| formula | symmetry | system | experimental value | theory | remark | result |
|---|---|---|---|---|---|---|
| V6CrFe | Cmmm | at a pressure of 5 GPa | - | vdW-DF2 | - | density of states within about 0.2 eV of the Fermi level 1.069 states/eV per atom |
| Fe2PdAl2B2 | Cmmm | -1.6% equibiaxial strain in (001) | - | hybrid DFT (HSE06) | - | density of states within about 0.2 eV of the Fermi level 0.213 states/eV per atom; spin polarisation near the Fermi level -14.16 %; largest spin moment on one atom 2.005 μB |
| TiW2NiSi4 | Pm | - | - | PET-OMat-S (machine-learned potential) | doubtful: it relaxed to a cell whose proportions differ from the given one's by over 8% | shear modulus (Hill average) 61.62 GPa; Young's modulus (Hill average) 166.5 GPa; Poisson's ratio (Hill average) 0.351; longitudinal speed of sound in a polycrystal 5.528 km/s; transverse speed of sound in a polycrystal 2.648 km/s; elastic Debye temperature 369.1 K |
| ZnIrF6 | P-31c | - | - | hybrid DFT (HSE06) | without LO-TO splitting | highest zone-center phonon frequency 660 cm-1 |
| Cs2Cu2ZrTe4 | C222 | - | - | hybrid DFT (HSE06) | - | onset of strong absorption (10 per μm) 2.607 eV; reflectance at 589 nm 23.57 %; refractive index at 589 nm 2.887; extinction coefficient at 589 nm 0.023; refractive index at 193 nm 1.944; extinction coefficient at 193 nm 1.536 |
| Ti2InN | P63/mmc | -0.8% uniaxial strain along [1-100] | - | PET-OMAD-S (machine-learned potential) | - | energy relative to the unstrained cell 0.440 meV/atom; uniaxial stress, positive in tension -1.337 GPa |
| cubic SrTiO3 | Pm-3m | sheared by +4.5% between the [001] and [110] axes | unstrained SrTiO3 (Pm-3m): band gap = 3.2 eV (298 K) | OFR2 | - | calculated band gap 1.8 eV |
| Ba2RuCdO6 | Fm-3m | - | - | DFT (r2SCAN) | - | volume 14 Å³/atom |
| N | Cmcm | at 1.5 GPa | - | vdW-DF3-opt1 | - | mean electron effective mass 1.89 m_e |
| FeMoCo16 | C2/m | - | - | HISS | - | density of states within about 0.4 eV of the Fermi level 0.222 states/eV per atom; spin polarisation near the Fermi level 13.94 %; largest spin moment on one atom 3.291 μB |
| CrFe4Rh | F-43m | +0.75% equibiaxial strain in (001) | - | DFT-PBEsol | doubtful | volume 12 Å³/atom |
| LiLa2CuO2S2 | P-4m2 | - | - | hybrid DFT (HSE06) | - | calculated smallest direct gap 3.402 eV; hole mass (harmonic mean over directions) 0.767 m_e |
| InNiF6 | R-3 | ferromagnetic (10-10) planes stacked antiferromagnetically | - | HSEsol | - | largest spin moment on one atom 0.858 μB |
| In2PbFeCl6 | R-3 | - | - | hybrid DFT (HSE06) | - | largest spin moment on one atom 3.620 μB |
| CaIr5 | P6/mmm | same cell size and shape as CaCo5 | - | DFT (r2SCAN) | - | density of states within about 0.2 eV of the Fermi level 0.947 states/eV per atom |
| PtWSe4 | C2/m | - | - | rVV10 | - | mean distance from the W site to its 6 nearest neighbours 2.584 Å |